crystal, system, functional, remark, relative stability of substitutional Hf (energy above the lowest-energy Hf state there) [eV], substitutional hafnium–ruthenium vacancy pair energy relative to the most stable hafnium state there [eV]
"Hf transport along the coincidence interface of Ru(0001) with TiN(111), Ti-terminated", "16:13 supercell match, relative rotation 13.9°, with the strain (0.3% and 0.3%) applied to TiN", DFT-r2SCAN, this method missed its lab check; an idealized interface, 0.00, 1.40